DFT results

According to DFT-r2SCAN, AuInO$_{2}$ (P6$_{3}$/mmc, No. 194) has an energy above the convex hull of 26 meV per atom, a cohesive energy E$_{c}$ of 4.05 eV per atom, a ρ of 9.68 g/cm^3 and a ΔE$_{f}$ with SOC of -1.160 eV per atom.